Calculated properties

Q: What does r2SCAN+rVV10 give for an unsupported 6-cation-layer HfO₂ (1̄11) slab cleaved from the monoclinic P21/c phase (unpassivated, 44 Å² surface cell containing 2 Sc_Hf and 1 oxygen vacancy, dopants mid-slab) (remark: not checked against measurements)?
A: The solution energy (taking up bixbyite Sc2O3 and giving off monoclinic HfO2) is 0.832 eV per Sc and the magnitude of the change in the vacuum-level step ΔE_vac due to doping is 0.13 eV.